Computed values

## Zr2InAl in I-4m2, V substituting for Zr (site 1 of 2), 1 in 18
DFT (PBEsol) results
density of electronic states g(E) within roughly 0.4 eV on either side of the Fermi level: 0.645 states/eV per atom

## SnHfNb$_{2}$S$_{8}$ in P2/m, No. 10, neutral S-site vacancy (next to 1 Nb and 2 Sn), 24 atoms per supercell
r2SCAN+D3(BJ) results
density of electronic states g(E) within roughly 0.4 eV on either side of the Fermi level: 0.371 states/eV per atom

## TaV$_{2}$Ir$_{3}$Rh$_{3}$Co$_{3}$ in P$\bar{1}$, No. 2
HSE06 hybrid DFT results
density of electronic states g(E) within roughly 0.4 eV on either side of the Fermi level: 0.368 states/eV per atom
ΔE$_{mix}$ vs. Pmmm VIrRhCo and Pmmm TaIrRhCo: 15.94 meV per atom

## Ba$_{3}$SrSi$_{8}$ in P$\bar{3}$m1, No. 164
HSE06 hybrid DFT results
density of electronic states g(E) within roughly 0.4 eV on either side of the Fermi level: 0.182 states/eV per atom